Ca5Si3 in Fmmm, orthorhombic, nickel dopant on a silicon site (Ni_Si) (8-fold site), substitution level 1/12
functional: PBE
density of states within about 0.4 eV of the Fermi level: 0.479 states/eV per atom